Compound, Symmetry, Functional, Result
Sn4Pd3MnLa2, P-4m2, r2SCAN meta-GGA, average Bader volume of La 23.7 Å3; average Bader volume of Mn 16.2 Å3; average Bader volume of Pd 23.1 Å3; average Bader volume of Sn 24.2 Å3
VGaS2, P-6m2, r2SCAN meta-GGA, hyperbolic bandwidth 0.00 eV; mean imaginary part of the interband dielectric function from 800 to 2500 nm 31
NiHgMgF6, P-31c, r2SCAN+U, calculated direct band gap 3.00 eV; calculated SOC-corrected band gap 2.86 eV
Sn4Ag3PdLa2, P-4m2, r2SCAN meta-GGA, plasma energy 4.25 eV; Fermi-surface rms average of vF 6.20 ×10⁵ m/s; product of electrical resistivity ρ and carrier mean free path λ 17.9 ×10⁻¹⁶ Ω m²; lowest plasma frequency ωp 3.30 eV; largest principal value of ωp 4.66 eV; electrical resistivity times electron mean free path (ρ·λ) for transport along the best axis 15.0 ×10⁻¹⁶ Ω m²
Ag3PtBa4, Pmm2, r2SCAN meta-GGA, calculated energy gap 0.00 eV
Pd4Cu3Ge2, C2/m, r2SCAN meta-GGA, ρλ along the worst axis 19.1 ×10⁻¹⁶ Ω m²
Nb3Co6Si2, Im-3m, r2SCAN meta-GGA, plasma energy 2.94 eV; Fermi-surface rms average of vF 2.26 ×10⁵ m/s; product of electrical resistivity ρ and carrier mean free path λ 14.8 ×10⁻¹⁶ Ω m²; spin polarization of the current 50 %
NH5VBP2O9, P21/c, r2SCAN+U, average Bader volume of N 15.4 Å3; average Bader volume of H 2.7 Å3; average Bader volume of V 7.9 Å3; average Bader volume of B 1.1 Å3; average Bader volume of P 2.7 Å3; average Bader volume of O 15.2 Å3
MoW14Zr, Cmmm, r2SCAN meta-GGA, hyperbolic bandwidth 0.00 eV; mean imaginary part of the interband dielectric function from 800 to 2500 nm 33
Sc8Si3Te4S, R-3m, r2SCAN meta-GGA, shear modulus G 49.2 GPa; Young's modulus (Y) 121 GPa; Poisson ratio (ν) 0.23; mass per unit volume 4.51 g/cc; K 75.0 GPa; elastic anisotropy (universal index) 0.42
CoCu2GeSe4, I-4, r2SCAN meta-GGA, EFG Vzz (Co) -1.77 ×10²¹ V/m²; cobalt electric field gradient (EFG) asymmetry parameter 0.02; abs(CQ) for Co 18.0 MHz; highest ν_NQR(Co) 3.86 MHz; EFG Vzz (Ge) -0.21 ×10²¹ V/m²; germanium electric field gradient (EFG) asymmetry parameter 0.20
V4GaC2As, P-6m2, r2SCAN meta-GGA, K0 197 GPa
TlSO2Cl, P21, r2SCAN+rVV10 shifted to the HSE06 gap, n(589 nm) at 37° from the a axis 1.87; refractive index at 589 nm at 11° to the c axis 2.04; refractive index along the b axis at 589 nm 2.06
GaLa2Sb, Cmcm, r2SCAN+rVV10, occupied Ga 4p band centre relative to EF -1.21 eV; 5s-projected electron count per Sb site in the occupied bands 1.5; occupied Sb 5s band centre relative to EF -8.88 eV; 5p-projected electron count per Sb site in the occupied bands 3.7; occupied Sb 5p band centre relative to EF -2.10 eV
NiS2O6F2, P-3, r2SCAN+U+rVV10 shifted to the HSE06 gap, n(0) 1.58; electronic part of the relative permittivity (εel) 2.48; refractive index n (λ = 589 nm) 1.59; optical birefringence (λ → ∞) 0.070; birefringence Δn at 589 nm 0.073; Abbe number 73
Sr2P2O7, C2/m, r2SCAN meta-GGA, enthalpy of formation -2.95 eV per atom